Calculated properties

## SnAl4Ga2La4Ge in Imm2
HSE results
D(E) averaged from about 0.4 eV below to about 0.4 eV above E_F: 0.353 states/eV per atom

## Ti2ZrVGe2 in P-4m2
DFT-LDA results
D(E) averaged from about 0.4 eV below to about 0.4 eV above E_F: 0.833 states/eV per atom